Simulation summary

## trigonal Ga₅AlN₃P₃ (space group P3m1), oxygen at the nitrogen position (next to 3 Al and 1 Ga), 1 of 9 replaced
r2SCAN+rVV10 results
energy of substitution: -1.6 eV